Calculated properties

aqueous cleavage of the Si-O bond of Si(OH)2-O in the ring Si(OH)2O(SiH2O)4 (a cluster model of SiO2) by HF2⁻, 3 further explicit waters, etchant at 1 mol/L, associative path by PBE0-D3(BJ)/SMD//B3LYP-D4 (remark: this method missed its lab check) → relative Gibbs energy of the pre-reactive complex (25 °C, separated reactants as zero) 1.4 kJ mol⁻¹, first transition-state free energy referenced to the reactants at infinite separation (silicon–fluorine bond formation, 25 °C) 40.5 kJ mol⁻¹, Gibbs free energy of the first intermediate (adduct) relative to the separated reactants at 25 °C 22.7 kJ mol⁻¹, relative Gibbs energy of TS2 (2 H transfers, 25 °C, separated reactants = 0) 52.3 kJ mol⁻¹, G_rel of intermediate 2 (adduct, 25 °C, reference: reactants at infinite separation) 39.5 kJ mol⁻¹, ΔG(separated reactants → Si-O cleavage TS3) at 25 °C 47.0 kJ mol⁻¹
Ge–Ge bond cleavage by water in the Ge cluster model Ge(GeH3)2F-GeH3 in the aqueous phase, 3 further explicit waters, in pure water, direct path with no adduct by ωB97M-V/SMD//B3LYP-D4 (remark: this method missed its lab check) → relative Gibbs energy of the pre-reactive complex (25 °C, separated reactants as zero) 17.3 kJ mol⁻¹, Gibbs energy of the transition state relative to the separated reactants (Ge-O forms, Ge-Ge breaks and H transfer, 25 °C) 151.5 kJ/mol, Gibbs energy ΔG of the post-reactive complex relative to the reactants at infinite separation (25 °C) 12.6 kJ mol⁻¹
oxidation of the SiGe model compound GeH(SiH3)F–H at the Ge–H bond with HO2⁻ in aqueous solution, 3 further explicit waters, etchant at 1 mol/L, multistep oxidation by DLPNO-CCSD(T)/CBS//B3LYP-D4 plus ωB97M-V/SMD solvation (remark: this method missed its lab check) → relative Gibbs energy of the pre-reactive complex (25 °C, separated reactants as zero) 18.0 kJ mol⁻¹, G(adduct intermediate) − G(separated reactants) at 25 °C -10.8 kJ mol⁻¹, free energy of the second transition state (H–O bond forming, Ge–H and O–O bonds breaking, hydrogen transfer) with respect to the isolated reactants at 25 °C 90.9 kJ mol⁻¹, Gibbs energy ΔG of the post-reactive complex relative to the reactants at infinite separation (25 °C) -389.1 kJ mol⁻¹
attack of aqueous HF on Si(GeH3)2(SiH3)–H (molecular model of SiGe) with Si–H bond rupture, 3 further explicit waters, etchant at 1 mol/L, associative path by r2SCAN-D4/SMD//B3LYP-D4 (remark: this method missed its lab check) → relative Gibbs energy of the pre-reactive complex (25 °C, separated reactants as zero) 26.6 kJ mol⁻¹, G(adduct intermediate) − G(separated reactants) at 25 °C 80.8 kJ mol⁻¹, ΔG‡ of TS2 (Si–H scission with H transfer, 25 °C) measured from the separated reactants 77.1 kJ mol⁻¹, Gibbs energy ΔG of the post-reactive complex relative to the reactants at infinite separation (25 °C) -18.4 kJ mol⁻¹